First-principles data

In2NP in Pmm2 by GGA-PBEsol (remark: without LO-TO splitting) -> highest Γ-point phonon frequency 523 1/cm
ordered AlAs0.4Sb0.6 in R-3m, -2% (11-20) biaxial strain by r²SCAN (remark: without LO-TO splitting) -> highest Γ-point phonon frequency 295 1/cm
MnFe2Pt3 in P4/mmm by r²SCAN (remark: not the ground state; without LO-TO splitting) -> highest Γ-point phonon frequency 224 1/cm
δ-AuSn in P63/mmc, +0.5% uniaxial strain along [11-20] by PET-OMat-S (machine-learned potential) (remark: without LO-TO splitting) -> highest Γ-point phonon frequency 154 1/cm
Ac4N2Te3 in C2/m by GGA-PBEsol (remark: without LO-TO splitting) -> highest Γ-point phonon frequency 528 1/cm
LaCoNiAs2 in I-4m2, uniaxial strain ∥ [001]: -3%, transverse dimensions constant by MACE-MPA-0 (machine-learned potential) (remark: without LO-TO splitting) -> highest Γ-point phonon frequency 242 1/cm
WMoNiAl in F-43m by EAM (force field) (remark: without LO-TO splitting) -> highest Γ-point phonon frequency 268 1/cm
Au2AgZn in P4/mmm by HSE (remark: without LO-TO splitting) -> highest Γ-point phonon frequency 166 1/cm
LaH2I in R-3m, +1.5% [11-20]/[1-100] shear strain by HSE06+D3(BJ) (remark: without LO-TO splitting) -> highest Γ-point phonon frequency 1110 1/cm
PtCu in Pm-3m by HSE (remark: without LO-TO splitting) -> highest Γ-point phonon frequency 213 1/cm
La2Ag3Zn in Cm by PET-OMat-S (machine-learned potential) (remark: without LO-TO splitting) -> highest Γ-point phonon frequency 154 1/cm
Hg3SSe2 in Imm2 by r²SCAN (remark: without LO-TO splitting) -> highest Γ-point phonon frequency 245 1/cm
Cd2Ge2AsP3 in C2, -1% uniaxial deformation along [100] by r²SCAN (remark: without LO-TO splitting) -> highest Γ-point phonon frequency 379 1/cm
Y2ScNa3O6 in C2/m, at the lattice parameters of Y2ScCu3O6 by r²SCAN (remark: without LO-TO splitting) -> highest Γ-point phonon frequency 776 1/cm
InAl2P2As in Cm by DFT-LDA (remark: without LO-TO splitting) -> highest Γ-point phonon frequency 443 1/cm
Ti2NbSi2 in P4/mbm by GGA-PBEsol (remark: without LO-TO splitting) -> highest Γ-point phonon frequency 473 1/cm